DFT results

Compound, Space group, Case, Method, "Nearest-neighbor distance of H at the dislocation core, charge state 0 [angstrom]", "Loewdin partial charge of the hydrogen atom at the dislocation core, for overall defect charge 0 [e]", "Distance of the lowest-energy site from the dislocation core centre, charge state 0 [angstrom]", "Percentage excess in Voronoi volume, in the pristine core, at its preferred site in charge state 0 [%]"
AlN, P63mc, "H on N's site at the threading screw (c-type) dislocation, Burgers vector [0001], line along [0001], lowest core structure found, one defect per 10.0 Å of line", r2SCAN, 1.71, -0.20, 1.4, 4.0